Calculated properties

When the gas-phase reaction Fe(CO)4(NCMe) → Fe(CO)3(NCMe) + CO (NCMe: acetonitrile) is calculated with PBE0-D3(BJ), the Fe-C distance to the leaving ligand in the reactant is 1.790 Å, the total Wiberg-Mayer bond order to the leaving ligand is 0.79, the relaxed force constant of the bond that breaks is 277 N/m, the Bader charge on the leaving ligand in the reactant is -0.22 e and the electronic dissociation energy to unrelaxed fragments is 214 kJ/mol.
We ran PBE0-D3(BJ) on the gas-phase reaction Fe(CO)4(PMe3) → Fe(CO)3(PMe3) + CO and found that its Fe-C distance to the leaving ligand in the reactant is 1.771 Å, its total Wiberg-Mayer bond order to the leaving ligand is 0.82, its relaxed force constant of the bond that breaks is 324 N/m, its Bader charge on the leaving ligand in the reactant is -0.16 e and its electronic dissociation energy to unrelaxed fragments is 266 kJ/mol.